KAgSe (space group No. 129)
functional: TM
remark: doubtful: it includes the strain energy of another functional's geometry
ΔEf: -0.66 eV atom⁻¹

Ta4SeS11 (space group Pm)
functional: rev-vdW-DF2
ΔEf: -0.97 eV atom⁻¹